DFT results

compound & space group & case & functional & surface energy [J/m2] \\
\hline
CoNi2Pd & P3m1 & (11-20)-oriented surface, 3.9 Å thick film & MACE-MPA-0 (machine-learned potential) & 1.91 \\